1. Cs (space group Im-3m): r²SCAN DOS near EF (about ±0.2 eV) 1.181 states/eV per atom, Fermi velocity averaged over the Fermi surface 6.152 10⁵ m/s, modulus of rigidity (Hill average) 0.65 GPa, Hill-averaged Young's modulus 1.76 GPa, elastic tensor component C11 2.17 GPa, elastic tensor component C12 1.67 GPa [measured: shear modulus 0.65 GPa (bcc, 298 K), Young's modulus 1.75 GPa (bcc), C11 2.47 GPa (bcc), C12 2.06 GPa (cubic, single crystal, 78 K)]
2. CoTa (space group P4/mmm, no. 123), fixed TaPd cell: GGA-PBEsol DOS near EF (about ±0.2 eV) 1.332 states/eV per atom, Fermi velocity averaged over the Fermi surface 3.785 10⁵ m/s, elastic tensor component C11 255.2 GPa, elastic tensor component C12 70.64 GPa, elastic tensor component C13 80.58 GPa, elastic tensor component C33 122.0 GPa
3. Gd2Rh3Al (space group R-3m): HSE06 DOS near EF (about ±0.2 eV) 0.307 states/eV per atom, spin polarization around the Fermi energy 18.44 %, highest spin moment of any atom 7.120 Bohr magnetons
4. Al2CuPtTi2 (space group P-6m2, no. 187), -1.6% uniaxial strain parallel to [1-100]: r²SCAN DOS near EF (about ±0.2 eV) 0.834 states/eV per atom, energy difference ΔE with respect to the unstrained lattice 2.600 meV/atom, σ_uniaxial (tensile > 0) -3.298 GPa
5. WMo3 (space group P2/m), +0.75% uniaxial strain along [001]: r²SCAN DOS near EF (about ±0.2 eV) 0.529 states/eV per atom, Fermi velocity averaged over the Fermi surface 7.537 10⁵ m/s, energy difference ΔE with respect to the unstrained lattice 0.930 meV/atom, σ_uniaxial (tensile > 0) 2.637 GPa
6. NbWSi3C5 (space group P3m1): vdW-DF-C09 DOS near EF (about ±0.2 eV) 0.318 states/eV per atom
7. ReTa2S6 (space group Cm, no. 8): HSE06+D3(BJ) DOS near EF (about ±0.2 eV) 0.284 states/eV per atom
8. HfMoS2Te2 (space group P-6m2): r2SCAN+rVV10 DOS near EF (about ±0.2 eV) 0.549 states/eV per atom
9. Sn4CuNi2Co (space group P3m1, no. 156), sheared by +3.38% between the [0001] and [11-20] axes: GGA-PBEsol DOS near EF (about ±0.2 eV) 0.582 states/eV per atom, energy difference ΔE with respect to the unstrained lattice 4.539 meV/atom, τ_shear 2.536 GPa
10. NbSeTe, sheet: GGA-PBEsol DOS near EF (about ±0.2 eV) 1.040 states/eV per atom, average two-dimensional elastic modulus E2D 70.95 N/m
11. SnAl3IrY3Ge (space group P-6, no. 174): rev-vdW-DF2 DOS near EF (about ±0.2 eV) 0.256 states/eV per atom
12. In3Ag4 (space group I4/mmm, no. 139), 10 GPa: r²SCAN (remark: doubtful) DOS near EF (about ±0.2 eV) 0.252 states/eV per atom